Calculated properties

Task: estimate the r²SCAN result for ZrV2B2 in I4/mmm, no. 139.
Answer: resistivity times mean free path along worst axis 11.9 ×10⁻¹⁶ Ω m²

Task: estimate the r²SCAN result for BaSr2Au9 in R-3m.
Answer: resistivity times mean free path along worst axis 21.1 ×10⁻¹⁶ Ω m²

Task: estimate the r²SCAN result for Ti2Ta6W in P-3m1, no. 164.
Answer: resistivity times mean free path along worst axis 10.1 ×10⁻¹⁶ Ω m²

Q: What does r²SCAN give for HfPtGa in P-62c, no. 190?
A: The resistivity times mean free path along worst axis is 86.3 ×10⁻¹⁶ Ω m².

Q: What does r²SCAN+rVV10 give for LaAuSe in P4/nmm, no. 129?
A: The resistivity times mean free path along worst axis is 185 ×10⁻¹⁶ Ω m².

Q: What does r²SCAN give for Mg8Au3Bi2 in Cmmm, no. 65?
A: The resistivity times mean free path along worst axis is 37.7 ×10⁻¹⁶ Ω m².

Q: What does r²SCAN give for Ta3WIr4 in Pmmm, no. 47?
A: The resistivity times mean free path along worst axis is 11.4 ×10⁻¹⁶ Ω m².

Q: What does r²SCAN give for FeNi4Cu3 in I4/mmm?
A: The resistivity times mean free path along worst axis is 9.89 ×10⁻¹⁶ Ω m² and the spin polarisation of current is 61 %.

Q: What does r²SCAN give for La3Zn2Al3 in Cmcm?
A: The resistivity times mean free path along worst axis is 68.2 ×10⁻¹⁶ Ω m².

Q: What does r²SCAN+rVV10 give for LaSn3S6 in P21/m, no. 11?
A: The resistivity times mean free path along worst axis is 105 ×10⁻¹⁶ Ω m².

Task: estimate the r²SCAN result for Y2Ni4CuAs3 in P-4m2, no. 115.
Answer: resistivity times mean free path along worst axis 34.0 ×10⁻¹⁶ Ω m²

Q: What does r²SCAN give for La6CO2N2 in C2/m?
A: The resistivity times mean free path along worst axis is 25.3 ×10⁻¹⁶ Ω m² and the spin polarisation of current is -3 %.

Q: What does r²SCAN give for BaGaSn3 in I4mm, no. 107?
A: The resistivity times mean free path along worst axis is 132 ×10⁻¹⁶ Ω m².

Q: What does r²SCAN give for MnFePd6 in P4/mmm, no. 123?
A: The resistivity times mean free path along worst axis is 11.4 ×10⁻¹⁶ Ω m² and the spin polarisation of current is 47 %.

Task: estimate the r²SCAN+rVV10 result for Ag2InTe3 in Cc, no. 9.
Answer: resistivity times mean free path along worst axis 44.0 ×10⁻¹⁶ Ω m²

Q: What does r²SCAN give for La2Ag5Zn12 in R-3m, no. 166?
A: The resistivity times mean free path along worst axis is 18.2 ×10⁻¹⁶ Ω m².